First-principles data

formula & space group & system & functional & result \\
\hline
W10GeSi5 & Fmm2 & +2.4% uniaxial strain along [010] & PBEsol & longest distance from Si to its first shell of neighbours 2.833 Å; mean transverse strain -0.663 % \\
SiGe & No. 44 & - & PBE & longest distance from Si to its first shell of neighbours 2.442 Å \\
GeSi3 & P2/m & +0.5% uniaxial strain along [100] & PBE & longest distance from Si to its first shell of neighbours 2.447 Å; mean transverse strain -0.067 % \\
ScInSi2O7 & No. 5 & under biaxial strain of +1% in the (010) plane & PBEsol & longest distance from Si to its first shell of neighbours 1.650 Å; strain normal to the (010) plane -1.091 % \\
ZrTi3Si3Ge & Pm & -1.5% biaxial strain in the (010) plane & PBEsol & longest distance from Si to its first shell of neighbours 2.795 Å; strain normal to the (010) plane 1.127 % \\
α-ZrSi & Pnma & +0.75% biaxial strain in the (010) plane & PBE & longest distance from Si to its first shell of neighbours 2.955 Å; strain normal to the (010) plane -0.576 % \\
Hf2ZrGeSi2N8 & No. 5 & +2% uniaxial strain parallel to [010] & PBEsol & longest distance from Si to its first shell of neighbours 1.771 Å; mean transverse strain -0.710 % \\
Ti7NiSi8 & No. 8 & P = 4 GPa & PBE & longest distance from Si to its first shell of neighbours 2.802 Å; change in volume -2.769 % \\
TbNi4Si & No. 65 & under biaxial strain of +0.5% in the (001) plane & PBE & longest distance from Si to its first shell of neighbours 2.418 Å; strain normal to the (001) plane -0.361 % \\
Li4SiGeO6 & No. 8 & +2.4% uniaxial strain parallel to [001] & PBEsol & longest distance from Si to its first shell of neighbours 1.703 Å; mean transverse strain -0.594 % \\
open-framework elemental silicon (Si24) & - & -3.6% uniaxial strain parallel to [010] & PBE & longest distance from Si to its first shell of neighbours 2.397 Å; mean transverse strain 0.838 % \\
SnSiO4 & No. 4 & under biaxial strain of -1.5% in the (010) plane & PBEsol & longest distance from Si to its first shell of neighbours 1.642 Å; strain normal to the (010) plane 0.363 % \\
W3MoGe2Si6 & No. 12 & under biaxial strain of -1% in the (100) plane & r2SCAN & longest distance from Si to its first shell of neighbours 2.672 Å; strain normal to the (100) plane 0.361 % \\
GeSi2N4 & No. 11 & under biaxial strain of -2.4% in the (001) plane & PBEsol & longest distance from Si to its first shell of neighbours 1.738 Å; strain normal to the (001) plane 1.857 % \\
Co2GeSi & No. 4 & -0.5% uniaxial strain parallel to [010] & PBE & longest distance from Si to its first shell of neighbours 2.847 Å; mean transverse strain 0.154 % \\
δ-dinickel silicide & - & under biaxial strain of -1.5% in the (001) plane & PBEsol & longest distance from Si to its first shell of neighbours 2.604 Å; strain normal to the (001) plane 1.470 % \\
MoGeSi & No. 65 & - & PBE & longest distance from Si to its first shell of neighbours 2.741 Å \\
TaNbSiGe & No. 25 & - & PBEsol & longest distance from Si to its first shell of neighbours 3.206 Å \\
HfTi7Si8 & No. 8 & -1.6% uniaxial strain parallel to [010] & r2SCAN & longest distance from Si to its first shell of neighbours 2.821 Å; mean transverse strain 0.475 % \\
TaTi2PdSi4 & No. 47 & P = 20 GPa & PBEsol & longest distance from Si to its first shell of neighbours 2.736 Å; change in volume -9.974 % \\
MnP-type NiSi & Pnma & at 15 GPa & PBEsol & longest distance from Si to its first shell of neighbours 2.597 Å; change in volume -6.837 % \\
ZrTiGe2Si2 & F222 & -1.5% biaxial strain in the (001) plane & PBE & longest distance from Si to its first shell of neighbours 2.912 Å; strain normal to the (001) plane 0.445 % \\
SnSi3O8 & No. 25 & - & PBE & longest distance from Si to its first shell of neighbours 1.948 Å \\
Ti2NbVSi4 & No. 47 & - & PBE & longest distance from Si to its first shell of neighbours 2.946 Å \\
Ge2Si & C2/m & -0.5% biaxial strain in the (010) plane & PBEsol & longest distance from Si to its first shell of neighbours 2.412 Å; strain normal to the (010) plane 0.246 % \\
Ge3Si13 & No. 8 & -1% uniaxial strain parallel to [100] & PBE & longest distance from Si to its first shell of neighbours 2.424 Å; mean transverse strain 0.169 % \\
YRe2SiC & No. 63 & +0.5% uniaxial strain parallel to [001] & r2SCAN & longest distance from Si to its first shell of neighbours 2.492 Å; mean transverse strain -0.172 % \\
TiIrSi & No. 62 & +2.4% uniaxial strain parallel to [010] & PBEsol & longest distance from Si to its first shell of neighbours 2.731 Å; mean transverse strain -0.747 % \\
ZrNbTa2Si4 & No. 47 & P = 3 GPa & PBEsol & longest distance from Si to its first shell of neighbours 3.010 Å; change in volume -1.752 % \\
NbZrV2Si4 & Pmm2 & at 4 GPa & r2SCAN & longest distance from Si to its first shell of neighbours 2.959 Å; change in volume -2.479 % \\
WGeSi & No. 72 & -1.2% uniaxial strain parallel to [010] & r2SCAN & longest distance from Si to its first shell of neighbours 2.696 Å; mean transverse strain 0.166 % \\
PdPtNi2Si4 & No. 6 & +3% uniaxial strain parallel to [010] & r2SCAN & longest distance from Si to its first shell of neighbours 2.747 Å; mean transverse strain -1.133 % \\